First-principles data

Calculations on the point defect V_{Zr}^{0} (next to 5 N and 2 O) in monoclinic Zr5N5O2 (C2/m) (calculated in a cell of 36 atoms) with DFT-HSE06 yield a density of states within about 0.4 eV of the Fermi level of 0.101 states/eV per atom.
Calculations on tetragonal La2PtN2 (I4/mmm) with DFT-PBEsol yield a lowest optical phonon at the zone centre (negative if imaginary) of 101.7 cm⁻¹.
With SOGGA, we obtain for trigonal Cd9Al2Zn13O24 (P31m) (dopant pair: middle) (remark: doubtful: the moment doesn't fit the electron count, so bands are partly filled on this k-mesh) a computed gap between filled and empty levels of 0.000 eV.
Calculations on Co3TlInO8 (Cm) with DFT-PBEsol yield a bulk modulus of 175 GPa.
With DFT-HSE06, we obtain for a (1 0 0)-oriented monoclinic TiV6Mn2 surface (C2/m) (17.6 Å thick layer) a computed band gap of 0.00 eV.
With DFT-PBEsol, we obtain for the point defect V_{Sr}^{0} in tetragonal SrMg2PtGe (I4mm) (25-atom simulation cell, with respect to the elemental phases) a formation energy of 3.50 eV.
Calculations on Co11Cu3 (P-6m2) with DFT-PBEsol yield a density of states within about 0.4 eV of the Fermi level of 0.969 states/eV per atom, a spin polarisation near the Fermi level of -47.28 % and a largest spin moment on one atom of 1.620 μB.
Calculations on the point defect Cu_{Ti} in L12 TiPt3 (Pm-3m) (1 of 8 replaced) with DFT-PBEsol (remark: doubtful) yield a density of states within about 0.4 eV of the Fermi level of 0.468 states/eV per atom.
With PBEsol+DMFT, we obtain for a neutral Ge vacancy in Fe5Ge (P-3m1) (36-atom cell) a largest lasting moment of a d shell in the paramagnet of 2.341 μB and a largest instantaneous moment of a d shell of 2.622 μB.
With r²SCAN+SOC, we obtain for Al substituting for Sn in NbSnS2Se2 (P-3m1) (1 in 4) a density of states within about 0.4 eV of the Fermi level of 0.321 states/eV per atom.
Calculations on the point defect Si_{Se}^{0} in a sheet of Si2Se (calculated in a cell of 24 atoms) with HSE12s yield a computed widest gap near the Fermi level of 0.914 eV and a computed gap between filled and empty levels of 0.914 eV.
Calculations on rhombohedral Pt3Cu2 (R-3m) with r²SCAN+SOC yield a density of states within about 0.2 eV of the Fermi level of 0.729 states/eV per atom.
Calculations on cubic Sr2TiSnO6 (Fm-3m) with DFT-r2SCAN yield a bulk modulus of 177 GPa.
With DFT-HSE06, we obtain for a (1 0 0)-oriented orthorhombic Hf2TaNbGe2 surface (Immm) (7.6 Å thick layer) a computed band gap of 0.00 eV.
With HSE06+D3(BJ), we obtain for the point defect Se_{Te} (site 3 of 8) in trigonal HfZr2PtTe8 (P3m1) (1 of 32 replaced) a density of states within about 0.4 eV of the Fermi level of 0.185 states/eV per atom.
Calculations on orthorhombic BaSiO3 (P212121) with DFT-HSE06 yield a computed widest gap near the Fermi level of 6.347 eV and a computed gap between filled and empty levels of 6.347 eV.
With HISS, we obtain for a (100) film of La2NBi (about 7 Å thick) (remark: doubtful: this k-mesh is coarse for a metal) a work function of 2.89 eV.
Calculations on a (1 1 0)-oriented cubic MgZrZn2 surface (Fm-3m) (16.1 Å thick layer) with r²SCAN+D3(BJ) yield a density of states within about 0.2 eV of the Fermi level of 0.393 states/eV per atom.
With DFT-r2SCAN, we obtain for a (11-20)-oriented trigonal Ba2CdZnO2S2 surface (P3m1) (8.2 Å thick layer) a surface energy of 0.52 J/m2.
With rev-vdW-DF2, we obtain for a neutral Se-on-Te antisite in WSeTe (Pmmn) (24-atom cell, from the pure elements) a formation energy of -0.81 eV.
Calculations on a (110)-cut slab of Ti2TaBi (with a thickness of about 12 Å) with DFT-r2SCAN yield a density of states within about 0.2 eV of the Fermi level of 0.796 states/eV per atom.
With DFT-HSE06, we obtain for a (001)-cut slab of HfCoAl2 (≈13-Å-thick layer, indices in the ordered crystal's lattice basis) a work function of 3.94 eV.
Calculations on the point defect V_{Al}^{0} (next to 8 Al and 2 Rh) in triclinic CaRhAl11 (P-1) (calculated in a cell of 26 atoms) with DFT-HSE06 yield a density of states within about 0.4 eV of the Fermi level of 0.312 states/eV per atom.
With SOGGA11, we obtain for the point defect Li_{i}^{0} in tetragonal HfSiC2 (P-4m2) (32-atom simulation cell, with respect to the elemental phases) (remark: doubtful) a formation energy of -0.79 eV.